When P_S in a sheet of Mo1 S1 Se1 (on 1 of 12 sublattice sites) is calculated with r2SCAN, the unit cell dimension a is 3.260 Å, the distance between the outermost atomic planes is 3.208 Å, the average nearest-neighbor distance at the 3-coordinate dopant site is 2.388 Å and the relative change in area per atom is 0.602 %.
We ran LDA on a neutral Al vacancy (site 2 of 2) in InAl2N3 in R3 (24-atom cell) and found that its total spin magnetic moment of the cell is 3 μB and its largest local magnetic moment (spin contribution) is 0.784 μB.
We ran HSE06 on Cd5 Se7 Zn2 in R3m and found that its unit cell dimension a is 7.359 Å, its unit cell dimension b is 4.249 Å and its c-axis length is 24.56 Å.
When Fe substituting for Ti in Ti3NbN4 in Pm-3m (1 in 12) is calculated with MACE-MPA-0 (machine-learned potential), the ΔE_sub is 3.8 eV.